First-principles data

## amorphous InGaZnO4, In atom (bonded to 5 O at 2.05 to 2.37 Å), pristine, quenched model 5
r2SCAN with semicore states results
remark: such values missed their lab check, which had only other elements; a learned potential made the glass
¹¹⁵In nuclear quadrupole coupling constant (C_Q): -278 MHz